According to r2SCAN on HSE06 geometries, germanium replacing indium neighboring zinc replacing indium (GeIn–ZnIn) in bixbyite In2O3 (Ia-3) (charge +1, spin 1/2, on the In site with 6 O at a mean 2.18 Å and the In site with 6 O at a mean 2.19 Å, about C1 symmetry, nucleus: In with 6 O at 2.14 to 2.26 Å, 4.71 Å from the atom with the most spin) (remark: a lower, rearranged state exists) has a C_Q(¹¹⁵In) of 91.9 MHz and a Voronoi atomic spin population ρ of -0.001 electrons.